1. In7AlSb8 in Pmm2, orthorhombic, -1.5% [001] uniaxial strain: PBEsol (remark: doubtful) density of states N(E) averaged over approximately EF ± 0.4 eV 0.444 states/eV per atom, elastic strain energy 1.388 meV/atom
2. HfZr2Ru4Ge4 in Immm: r2SCAN density of states N(E) averaged over approximately EF ± 0.4 eV 0.614 states/eV per atom, G_VRH 75.61 GPa, VRH-averaged elastic modulus E 200.4 GPa, Poisson's ratio (Voigt–Reuss–Hill average) 0.325, speed of sound (longitudinal, polycrystalline) 5.490 km/s, speed of sound (shear waves, polycrystal) 2.793 km/s
3. Cs4CrGeBr12 in R-3m, rhombohedral: r2SCAN+rVV10 density of states N(E) averaged over approximately EF ± 0.4 eV 0.910 states/eV per atom, spin polarization ratio near the Fermi energy 23.51 %, highest spin moment of any atom 2.580 μB
4. La4AgS7 in C2/m, monoclinic: BEEF-vdW density of states N(E) averaged over approximately EF ± 0.4 eV 0.066 states/eV per atom
5. Sr2Mg2ZnHg3Si4 in P1, triclinic: r2SCAN (remark: doubtful) density of states N(E) averaged over approximately EF ± 0.4 eV 0.144 states/eV per atom, relative energy taking the Cm atomic ordering with 39% unlike-species pairs as zero -1.148 meV/atom
6. Au4In3Sn3 in P2/c: HISS density of states N(E) averaged over approximately EF ± 0.4 eV 0.334 states/eV per atom
7. VMo3SSe7 in Pm, monoclinic: r2SCAN+D3(BJ) density of states N(E) averaged over approximately EF ± 0.4 eV 0.294 states/eV per atom
8. ReWSe4 in P-3m1: LDA density of states N(E) averaged over approximately EF ± 0.4 eV 0.533 states/eV per atom
9. Ni4In3Sn3Sb2 in R3m, rhombohedral: r2SCAN density of states N(E) averaged over approximately EF ± 0.4 eV 0.365 states/eV per atom
10. Sb4SeS in P-3m1: optPBE-vdW density of states N(E) averaged over approximately EF ± 0.4 eV 0.533 states/eV per atom
11. Rh3Ni3Ru2Al8 in P4/mmm, tetragonal, biaxially strained by +0.5% in the (001) plane: HISS density of states N(E) averaged over approximately EF ± 0.4 eV 0.214 states/eV per atom, elastic strain energy 0.793 meV/atom, avg. in-plane stress (+ = tension) 1.955 GPa
12. ZrTa2Fe3 in P4/mmm, tetragonal, FM: TM density of states N(E) averaged over approximately EF ± 0.4 eV 0.726 states/eV per atom, spin polarization ratio near the Fermi energy 56.60 %, highest spin moment of any atom 0.994 μB
13. Ag2Sn3GeTe6 in C2/m, monoclinic: LDA density of states N(E) averaged over approximately EF ± 0.4 eV 0.366 states/eV per atom
14. Y7Ni2TeSe in Imm2, +1% uniaxial strain along [001]: r2SCAN (remark: doubtful: the average over energy may be far from the value at the Fermi level itself, and can even change the other way) density of states N(E) averaged over approximately EF ± 0.4 eV 0.830 states/eV per atom
15. Au2ClF3 in C2, monoclinic, ordered C2 structure with 50% unlike-atom pairs: rVV10 density of states N(E) averaged over approximately EF ± 0.4 eV 0.423 states/eV per atom
16. Au8In2Sb in C2/m, monoclinic: MS1 density of states N(E) averaged over approximately EF ± 0.4 eV 0.324 states/eV per atom